First-principles data

r²SCAN with HSE06 band edges gives the point defect Pr_K in KBOF2 [P21/c] (4e Wyckoff site, (x, y, z) = (0.35, 0.72, 0.85)) (remark: further charges may be stable) a PL band width W(300 K) for hole capture by the +1 state of 0.78 eV.
r²SCAN with HSE06 band edges gives Cr on Mg's site in MgSeO4 [Cmcm] a PL band width W(300 K) for hole capture by the 0 state of 0.72 eV.
r²SCAN+rVV10 with HSE06 band edges predicts that the point defect S_i in ordered CdSe0.5S0.5 [P3m1] has a PL FWHM (300 K, electron capture, initial charge +1) of 0.34 eV.
r²SCAN with HSE06 band edges gives Mg on Al's site in Al2Mo3O12 [Pbcn] a PL FWHM (300 K, electron capture, initial charge 0) of 0.62 eV.
r²SCAN with HSE06 band edges predicts that the point defect V_As in chalcopyrite GaAs0.5P0.5 (remark: further charges may be stable) has a PL FWHM (300 K, electron capture, initial charge +1) of 0.33 eV.
r²SCAN with HSE06 band edges predicts that the point defect F_O in YBiO3 [Pnma] (crystallographic site 8d, x/a = 0.18, y/b = 0.57, z/c = 0.66) has a PL band width W(300 K) for hole capture by the 0 state of 0.70 eV.
r²SCAN+rVV10 with HSE06 band edges predicts that the point defect V_Sr in Sr2TbAlSe5 [Cmc21] (site at 0 0.12 0, multiplicity 4, Wyckoff letter a) (remark: further charges may be stable) has a PL FWHM (300 K, electron capture, initial charge -1) of 0.38 eV.
DD-RSH-CAM predicts that the point defect Sr_Ga in α-gallium nitride has a PL FWHM (300 K, electron capture, initial charge 0) of 0.52 eV.